amorphous GeS2, reaction Ge-S + H2S → Ge-SH + H-S of one molecule with one Ge-S bond, at one 2.14 Å bond picked for a low transition state, with the attacked Ge bonded to 3 S, and the leaving S to 2 Ge at an angle of 100° to the bond, in the product by r2SCAN+rVV10 (remark: a learned potential made the glass; the attacked bond doesn't fully break) => Bader charge of the attacked Ge 1.38 e, Bader charge of the leaving S -0.32 e, Bader charge of the molecule's S -0.43 e, Bader charge of the transferred H 0.05 e